{"compound": "Ag1 As2 Au3 Ba4 P2", "space_group": "Imm2, orthorhombic", "method": "DFT-HSE06", "remark": "doubtful: it includes the strain energy of another functional's geometry", "ΔE_mix vs. P-6m2 Ba2Ag2AsP and P-6m2 Ba2Au2AsP [meV atom⁻¹]": 0.861}